Simulation summary

Compound  Space group  System  Functional  Remark  ΔE_B(Cu 2p) relative to Cu_i (q = +1) [eV]
α-quartz SiO2  P3221  C on O's site next to interstitial Cu, charge -1, atom: Cu with 2 O at 1.79 to 1.87 Å, part of the defect  HSE06 ΔSCF on r²SCAN geometries  such values missed their lab check, which had only other elements  -2.45